Calculated properties

When AlTlSiO4 [Pnma] is calculated with Boltzmann equation in r2SCAN, the mean phonon Γ/ω at 300 K (r2SCAN BTE) is 21.55 %.

We ran DFT (r2SCAN) on CdLaRbTe3 [Cmcm] and found that its e-ph coupling parameter for 0.1 doped holes per atom using the r²SCAN functional is 0.33, its logarithmic average frequency of the Eliashberg function α²F(ω) from r2SCAN with 0.1 doped holes per atom is 5.3 meV, its superconducting Tc from an anisotropic r2SCAN calculation at a hole concentration of 0.1 per atom is 0.0 K and its r2SCAN superconducting transition temperature at a doping of 0.1 holes per atom is 0.0 K.